First-principles data

With HSE06 on r²SCAN geometries, we obtain for a Zn atom (bonded to 4 O at 1.85 to 2.16 Å) in low-density non-crystalline InGaZnO4 (mass density 5.24 g/cm³) (pristine, quenched model 7) (remark: such values missed their lab check; a learned potential made the glass; the sign means little, as η is near 1) a ⁶⁷Zn C_Q of 28.7 MHz.